{"formula": "InNa7O4", "sg": "C2/m, monoclinic", "xc": "PBE", "mean distance from the Na site to its 2 nearest neighbours [Å]": 2.223}
{"formula": "In3Na5O4", "sg": "Cm, monoclinic", "xc": "PBEsol", "mean distance from the Na site to its 2 nearest neighbours [Å]": 2.191}
{"formula": "NaCu7O4", "sg": "C2/m", "xc": "PBEsol", "mean distance from the Na site to its 2 nearest neighbours [Å]": 2.177}
{"formula": "Na2PbO2", "sg": "C2/c, monoclinic", "xc": "r2SCAN", "mean distance from the Na site to its 2 nearest neighbours [Å]": 2.230}